| Crystal | Symmetry | Case | Theory | Specific surface energy [J/m2] |
|---|---|---|---|---|
| Ga4V2Ca | I4/mmm | (101) surface, 12.1 Å slab | PET-OMAD-S (machine-learned potential) | 1.48 |
| AlCu4Ni2 | R3m | (11-20) surface, 3.8 Å slab | EAM (force field) | 1.73 |